First-principles data

crystal & space group & case & method & result \\
\hline
LiGa & Fd-3m & -1% biaxial strain in the (001) plane & MACE-MPA-0 (machine-learned potential) & energy relative to the unstrained cell 0.315 meV/atom; mean in-plane stress, positive in tension -0.321 GPa \\
Si2CSn & Fmm2, #42 & +1% uniaxial deformation along [001] & PET-OMat-S (machine-learned potential) & energy relative to the unstrained cell 0.866 meV/atom; uniaxial stress, positive in tension 1.503 GPa \\